DFT results

ThCr2Si2-type SrCo2Si2, biaxially strained by -0.5% in the (001) plane
functional: SOGGA
DOS within ~0.2 eV of EF: 0.427 states/eV per atom
E_strain: 0.532 meV atom⁻¹
half-trace of the in-plane stress tensor (compression negative): -1.108 GPa

Hf3ZnAl3Si2 (space group P-62m)
functional: TPSS
DOS within ~0.2 eV of EF: 0.517 states/eV per atom

Ta-In compound Ta3In (space group Pm-3n)
functional: r2SCAN
DOS within ~0.2 eV of EF: 1.356 states/eV per atom

ordered LaIn0.5Al0.5 (space group P4/mmm)
functional: PBEsol+D3(BJ)
DOS within ~0.2 eV of EF: 0.545 states/eV per atom
avg. Fermi velocity vF: 3.345 10⁵ m/s

cobalt nickel germanide Co2NiGe2 (space group R3m), [11-20] axis strained uniaxially by -1.6%
functional: HSE06
DOS within ~0.2 eV of EF: 0.336 states/eV per atom
E_strain: 1.751 meV atom⁻¹
longitudinal stress in uniaxial tension (+) or compression (−): -2.863 GPa

Ti-Ag compound Ti3Ag (space group Pm-3n), (001) biaxial strain, ε∥ = -3%, ε⊥ = 0
functional: WC
DOS within ~0.2 eV of EF: 1.167 states/eV per atom

TlSiTe3 (space group P-31m)
functional: r2SCAN+rVV10
DOS within ~0.2 eV of EF: 0.288 states/eV per atom

YRu2GeAs (space group I4mm)
functional: SG4
DOS within ~0.2 eV of EF: 0.365 states/eV per atom

Ca-Au-Ag compound CaAuAg (space group Imma)
functional: r2SCAN
DOS within ~0.2 eV of EF: 0.551 states/eV per atom
Drude plasma energy ħω_p averaged over directions: 5.258 eV
directionally averaged resistivity–mean free path product: 12.61 10⁻¹⁶ Ω m²

Co2NiAl3 (space group C2/m), -3% biaxial strain in the (001) plane
functional: BEEF-vdW
DOS within ~0.2 eV of EF: 0.447 states/eV per atom
E_strain: 18.04 meV atom⁻¹
half-trace of the in-plane stress tensor (compression negative): -8.068 GPa

Hf-Ga-Bi compound Hf2GaBi3 (space group P-4m2)
functional: WC
DOS within ~0.2 eV of EF: 0.460 states/eV per atom

MgAuAs (space group P63mc)
functional: PBEsol
DOS within ~0.2 eV of EF: 0.199 states/eV per atom
elastic stiffness c11: 107.1 GPa
elastic stiffness c12: 112.8 GPa
elastic stiffness c13: 54.49 GPa
elastic stiffness c33: 111.8 GPa
elastic stiffness c44: 23.76 GPa

Co2HfSi2 (space group I4/mmm), +2% biaxial strain in the (110) plane
functional: HSE06
DOS within ~0.2 eV of EF: 0.292 states/eV per atom
E_strain: 14.25 meV atom⁻¹
half-trace of the in-plane stress tensor (compression negative): 8.580 GPa

Mg-La-Ag compound MgLaAg2 (space group R-3m)
functional: r2SCAN+SOC
DOS within ~0.2 eV of EF: 0.769 states/eV per atom
avg. Fermi velocity vF: 4.642 10⁵ m/s

ordered Si0.5Ge0.125Sn0.375 (space group Pmm2), at a pressure of 0.5 GPa
functional: SCAN+rVV10
DOS within ~0.2 eV of EF: 0.023 states/eV per atom

HfZrCSe (space group R3m), using the HfZrCS cell parameters
functional: r2SCAN
DOS within ~0.2 eV of EF: 0.093 states/eV per atom

ordered Mg0.25Cd0.25Zn0.5 (space group Cmmm)
functional: BEEF-vdW
DOS within ~0.2 eV of EF: 0.372 states/eV per atom

Ti-Pt-Ni compound TiPtNi2 (space group Cmcm)
functional: PBEsol
DOS within ~0.2 eV of EF: 0.290 states/eV per atom
arithmetic mean of the Voigt and Reuss shear moduli: 99.27 GPa
VRH-averaged elastic modulus E: 260.7 GPa
Poisson's ratio from the Hill-averaged bulk and shear moduli: 0.313
speed of sound (longitudinal, polycrystalline): 5.518 km s⁻¹
vt (polycrystal): 2.879 km s⁻¹

Hf-Fe compound HfFe5 (space group F-43m), at a pressure of 5 GPa
functional: HSE06
DOS within ~0.2 eV of EF: 0.176 states/eV per atom
spin polarization near the Fermi level: 47.65 %
highest spin moment of any atom: 3.156 Bohr magnetons

Hf2NbAs (space group P4/mmm)
functional: PBEsol
DOS within ~0.2 eV of EF: 0.586 states/eV per atom
avg. Fermi velocity vF: 4.242 10⁵ m/s
arithmetic mean of the Voigt and Reuss shear moduli: 76.23 GPa
VRH-averaged elastic modulus E: 194.5 GPa
elastic stiffness c11: 237.4 GPa
elastic stiffness c12: 116.9 GPa

lanthanum platinum silicide LaPt2Si (space group R-3m)
functional: WC+SOC
DOS within ~0.2 eV of EF: 0.466 states/eV per atom
avg. Fermi velocity vF: 5.571 10⁵ m/s

NbMoPd (space group P4/nmm), -2% biaxial strain in the (001) plane
functional: PBEsol+SOC
DOS within ~0.2 eV of EF: 0.667 states/eV per atom

AuSbSn (space group F-43m)
functional: r2SCAN
remark: doubtful
DOS within ~0.2 eV of EF: 0.329 states/eV per atom

copper niobium arsenide Cu2NbAs2 (space group P-3m1)
functional: WC
DOS within ~0.2 eV of EF: 0.610 states/eV per atom